Pd (Fm-3m) | DFT (PBEsol) | density of states within about 0.2 eV of the Fermi level 2.121 states/eV per atom | mean Fermi velocity 2.953 10⁵ m/s
β-MnO2 (P4_2/mnm), (001) surface, 7.2 Å thin film | DFT (PBE) (remark: not the ground state) | density of states within about 0.2 eV of the Fermi level 0.520 states/eV per atom | spin polarisation near the Fermi level 76.27 % | largest spin moment on one atom 2.463 μB
Ga2AlAsSb2 (I-4m2), (100) surface, 10.7 Å film | DFT (PBEsol) | density of states within about 0.2 eV of the Fermi level 0.395 states/eV per atom
MnFe2Co (P4mm), (110) surface, 4.0 Å thin film | DFT (PBEsol) | density of states within about 0.2 eV of the Fermi level 1.079 states/eV per atom | spin polarisation near the Fermi level -54.24 % | largest spin moment on one atom 3.657 μB
Cu (Fm-3m), (110) surface, 6.3 Å film | WC (remark: doubtful) | density of states within about 0.2 eV of the Fermi level 0.350 states/eV per atom
TiS2 (P-3m1) | vdW-DF2 (remark: doubtful: the average over energy may be far from the value at the Fermi level itself, and can even change the other way) | density of states within about 0.2 eV of the Fermi level 0.158 states/eV per atom
TiCoNiSi2 (I-4m2), (100) surface, 5.4 Å film | DFT (PBEsol) | density of states within about 0.2 eV of the Fermi level 1.163 states/eV per atom
WMoSi4, (100) slab, ~8 Å thick ({001} of the parent tetragonal lattice), outermost Si replaced by As | DFT (PBE) | density of states within about 0.2 eV of the Fermi level 0.713 states/eV per atom
NbWMo2 (Cmm2), (010) surface, 6.8 Å thin film | DFT (r2SCAN) | density of states within about 0.2 eV of the Fermi level 0.916 states/eV per atom
MoB4 (Immm), (110) surface, 7.6 Å film | DFT (LDA) | density of states within about 0.2 eV of the Fermi level 0.270 states/eV per atom
HfZrC2 (P4/mmm), (110) surface, 4.6 Å thin film | PW91 (remark: doubtful) | density of states within about 0.2 eV of the Fermi level 0.069 states/eV per atom
FeMoSi2 (P2_1) | DFT (PBEsol) | density of states within about 0.2 eV of the Fermi level 0.780 states/eV per atom | spin polarisation near the Fermi level 3.54 % | largest spin moment on one atom 0.267 μB
2H-NbS2, 2D form, 1L nanosheet | optB88-vdW | density of states within about 0.2 eV of the Fermi level 0.919 states/eV per atom
BaScGa8 (C2/m), (010) surface, 9.2 Å thin film | DFT (PBEsol) | density of states within about 0.2 eV of the Fermi level 0.339 states/eV per atom
RhCo (P-6m2), (11-20) surface, 4.0 Å film | DFT (PBE) | density of states within about 0.2 eV of the Fermi level 1.351 states/eV per atom | spin polarisation near the Fermi level -21.19 % | largest spin moment on one atom 2.048 μB
TaW3Ag (Cm) | DFT (r2SCAN) | density of states within about 0.2 eV of the Fermi level 0.598 states/eV per atom
WTi3C4 (R-3m) | DFT (PBE) | density of states within about 0.2 eV of the Fermi level 0.273 states/eV per atom
CoWP (Pnma), (010) surface, 3.7 Å thin film | BLYP | density of states within about 0.2 eV of the Fermi level 0.955 states/eV per atom
bcc In, (111) surface, 5.5 Å thin film | DFT (PBEsol) (remark: doubtful) | density of states within about 0.2 eV of the Fermi level 0.584 states/eV per atom
YNi2B2C (I4/mmm), (100) surface, 3.5 Å film | DFT (PBE) | density of states within about 0.2 eV of the Fermi level 0.550 states/eV per atom
L1₁-ordered PtCu, (10-10) surface, 3.9 Å thin film | DFT (r2SCAN) | density of states within about 0.2 eV of the Fermi level 0.774 states/eV per atom
hexagonal close-packed Mn, (0001) surface, 4.0 Å thin film | DFT (PBE) (remark: doubtful) | density of states within about 0.2 eV of the Fermi level 1.397 states/eV per atom
Hf2Pd (I4/mmm), (110) surface, 11.5 Å film | DFT (PBE) | density of states within about 0.2 eV of the Fermi level 0.781 states/eV per atom
TiNiSi2, (001) slab, ~10 Å thick, indexed on the ordered crystal's axes, outermost Ti replaced by Ta | PW91 | density of states within about 0.2 eV of the Fermi level 0.636 states/eV per atom